Simulation summary

| Compound | Symmetry | System | observed | Method | Remark | Result |
|---|---|---|---|---|---|---|
| monoclinic MoFeSi$_2$ (100) | P2$_1$ | 13.9 Å thick film | - | DFT (PBEsol) | - | net magnetic moment 0.20 μB per atom |
| triclinic ZrHfSiO$_6$ | P1 | - | - | MS2 | doubtful | hole mass (harmonic mean over directions) 3.772 m_e |
| Zn3SSe2 | P3m1 | (11-20) surface, 4.0 Å film | - | DFT (PBE) | - | electron affinity 3.39 eV |
| cubic Ni$_5$Ti | F$\bar{4}$3m | neutral vacancy on the titanium sublattice (V$_{\mathrm{Ti}}$), 24-atom simulation cell | - | DFT (LDA) | - | density of states within about 0.4 eV of the Fermi level 1.344 states/eV per atom |
| half-Heusler SnCuMg (110) | - | 8.8 Å thick film | - | DFT (LDA) | doubtful: it includes the strain energy of another functional's geometry | surface energy 1.07 J/m² |
| Sn$_2$Ge$_2$Te$_5$Se$_3$ | - | nanosheet | - | DFT (PBEsol) | doubtful | work function 5.03 eV |
| monoclinic MoWS$_3$Se | Cm | neutral vacancy on the molybdenum sublattice (V$_{\mathrm{Mo}}$), 36-atom supercell, referenced to the pure elements | - | r²SCAN+rVV10 | doubtful: it includes the strain energy of another functional's geometry | formation energy 6.70 eV |
| orthorhombic CuY$_2$KS$_4$ | Cmcm | lead-on-copper substitution (Pb$_{\mathrm{Cu}}$), substituted fraction x = 1/4 | - | DFT (PBEsol) | - | lattice constant a 3.933 Å; lattice constant b 13.35 Å; lattice constant c 13.93 Å; mean distance from the doped site to its 4 nearest neighbours 2.656 Å; change in volume per atom 4.160 % |
| monoclinic CdMg$_3$O$_4$ | C2/m | - | - | PBE0@PBE | - | theoretical band gap 4.37 eV |
| In$_2$TeS | - | nanosheet | - | DFT (PBEsol) | - | formation energy -0.37 eV per atom |
| orthorhombic NbTa (010) | Cmme | 7.0 Å thick film | - | SevenNet-0 (machine-learned potential) | - | surface energy 2.43 J/m² |
| GaInTeSe | - | nanosheet | - | DFT (PBEsol) | doubtful | electron affinity 4.26 eV |
| orthorhombic AlGa$_2$AsSb$_2$ | Imm2 | neutral vacancy on the gallium sublattice (V$_{\mathrm{Ga}}$) (next to 2 As and 2 Sb), 30-atom supercell, referenced to the pure elements | - | PET-OMAD-S (machine-learned potential) | - | formation energy 2.19 eV |
| trigonal Zn$_2$SSe (11$\bar{2}$0) | P3m1 | 3.8 Å thick film | - | HSE06@PBE | - | theoretical smallest direct gap 3.951 eV |
| HgMgTe2 | R3m | (11-20) surface, 4.6 Å film | - | HSE06@PBE | - | electron affinity 3.26 eV |
| AuCu3-type In$_3$Sc (111) | - | 7.7 Å thick film | - | DFT (PBEsol) | - | mean distance to the nearest neighbour 3.080 Å; distance between the film's outermost nuclei 5.452 Å; shortest distance between two atoms 3.015 Å |
| monoclinic TiHfO$_4$ (100) | C2/m | 18.3 Å thick film | - | PBE+U | - | ionization potential 5.36 eV |
| trigonal SnZrS$_4$ | P$\bar{3}$m1 | titanium-on-zirconium substitution (Ti$_{\mathrm{Zr}}$), substituted fraction x = 1/4 | - | DFT (r2SCAN) | - | theoretical widest gap near the Fermi level 0.916 eV; theoretical gap between filled and empty levels 0.916 eV |
| orthorhombic AuLiS | Fddd | bismuth-on-sulfur substitution (Bi$_{\mathrm{S}}$), substituted fraction x = 1/8 | - | DFT (PBE) | - | lattice constant a 9.196 Å; lattice constant b 9.540 Å; lattice constant c 11.08 Å; mean distance from the doped site to its 6 nearest neighbours 2.875 Å; change in volume per atom 4.355 % |
| fluorite-type CoSi$_2$ (111) | Fm$\bar{3}$m | 15.5 Å thick film | CoSi2 (Fm-3m): work function 4.4 eV | DFT (PBE) | - | work function 5.09 eV |
| Cd8Zn8SbSe11Te4 | Fmm2 | - | - | r²SCAN+D3(BJ) | doubtful | largest spin moment on one atom 0.036 μB |
| GeSc2SeTe3 | Imm2 | (010) surface, 8.6 Å film | - | DFT (PBEsol) | - | electron affinity 4.07 eV |
| rhombohedral SnSiC$_2$ | R3m | - | - | PET-MAD-S 1.6 (machine-learned potential) | - | volume 13.2 Å³ per atom |
| TaN | - | (10$\bar{1}$0) surface slab, ~7 Å thick, outermost Ta replaced by Nb | - | r²SCAN+SOC | - | work function 4.17 eV |